| Formula | Space group | Functional | Vibrational Helmholtz energy A_vib at 50 K [meV atom⁻¹] | Vibrational Helmholtz energy A_vib at 100 K [meV atom⁻¹] | Vibrational Helmholtz energy A_vib at 200 K [meV atom⁻¹] | Vibrational Helmholtz energy A_vib at 298 K [meV atom⁻¹] | Vibrational Helmholtz energy A_vib at 600 K [meV atom⁻¹] | Vibrational Helmholtz energy A_vib at 1000 K [meV atom⁻¹] |
|---|---|---|---|---|---|---|---|---|
| In2(CN2)3 | R-3c | r²SCAN | 109 | 108 | 99 | 84 | 6 | -145 |